Computed values

Calculations on tetragonal NpSi3 (P4/mmm, No. 123) with HSE06 yield a N(E) within ~0.4 eV of EF of 0.451 states/eV per atom and a largest local spin magnetic moment μ_spin of 3.044 Bohr magnetons.
Calculations on triclinic Ta2V2CrRh (P-1, No. 2) with HSE06 yield a N(E) within ~0.4 eV of EF of 0.464 states/eV per atom.